Formula	Method	Remark	Result
P63/mmc BN(0001) on Pnma YCuS2(100)	r2SCAN+rVV10	-	work per unit area to separate the interface into two free surfaces 0.25 J m⁻²; shortest distance across the interface 3.40 Å; interface dipole potential step ΔV -0.14 eV
Pd(111) in contact with wolframite-structured InTaO4(010)	r2SCAN+rVV10	-	interfacial separation 2.05 Å
WSSe/PbI2 bilayer	r2SCAN+rVV10	-	areal binding energy 12.00 meV/Å²; interlayer spacing 3.653 Å; potential step due to the interface dipole 0.037 eV
LaOs2/β-Ga2O3(100) Schottky junction	r2SCAN with HSE06 band edges	this method failed its lab check	n-SBH 0.19 eV; p-SBH 4.00 eV
P-4m2 InGaSb2(112) [zincblende (110)] on I-42d AgInTe2(110), fit 2	r2SCAN+rVV10 with dielectric-dependent hybrid r2SCAN band edges	not checked against measurements	VBO (InGaSb2 relative to AgInTe2) 0.58 eV; CBO (InGaSb2 relative to AgInTe2) -0.28 eV
Ni2Si/Si(100) Schottky junction, with interfacial La	r²SCAN	-	interfacial energy γ 0.94 J m⁻²
P-4m2 AlInP2(112) [zincblende (110)] on P21/c SrNb2O6(010)	r2SCAN+rVV10 with HSE06 band edges	-	VBO (AlInP2 relative to SrNb2O6) 3.13 eV; CBO (AlInP2 relative to SrNb2O6) 0.80 eV
rhombohedral LaCuO2(01-12) on top of monoclinic NdCuS2(110)	r2SCAN+rVV10	-	work per unit area to separate the interface into two free surfaces 1.08 J m⁻²; shortest distance across the interface 2.33 Å; interface dipole potential step ΔV -0.63 eV
tetragonal AlGaAs2(112) [zincblende (110)] on top of hexagonal WS2(0001)	r2SCAN+rVV10	-	work per unit area to separate the interface into two free surfaces 0.25 J m⁻²; shortest distance across the interface 3.39 Å; interface dipole potential step ΔV -0.03 eV
Cmc21 Rb2Se3(010) on I4/mmm Ba4As2O(001)	r2SCAN+rVV10 with HSE06 band edges	-	VBO (Rb2Se3 relative to Ba4As2O) -1.28 eV; CBO (Rb2Se3 relative to Ba4As2O) -0.86 eV
KNbO3/LaAl0.5Sc0.5O3 heterostructure, strained to SrTiO3 (001)	a dielectric-dependent hybrid+SOC	this method failed a lab check: barrier for electrons	CBO (LaAl0.5Sc0.5O3 relative to KNbO3) 3.459 eV
cubic HoTl(100) on top of tetragonal VNi3(001)	r2SCAN+rVV10	-	work per unit area to separate the interface into two free surfaces 3.72 J m⁻²; shortest distance across the interface 2.43 Å; contact potential across the interface -1.29 eV
PtSi/Si(111) Schottky junction, with interfacial Ga	r2SCAN with HSE06 band edges	this method failed its lab check	n-SBH 0.69 eV; p-SBH 0.43 eV
tetragonal ZrAl3(001)/cubic CaSe(100) stack	r2SCAN+rVV10 with HSE06 band edges	this method failed a lab check: a barrier's change between two metals on one substrate	n-SBH 0.94 eV; p-SBH 1.90 eV
orthorhombic NiSi(001) on top of rhombohedral ZnPtF6(01-12)	r2SCAN+rVV10	this method failed a lab check: work of separation	work per unit area to separate the interface into two free surfaces 2.43 J m⁻²
amorphous Sm0.6Ga0.4O1.5 on 4H-SiC	r2SCAN with hybrid band edges	a learned potential made the glass; this method failed a lab check: barrier for electrons; 4f levels left out	conduction-edge offset (Sm0.6Ga0.4O1.5 relative to 4H-SiC) -0.305 eV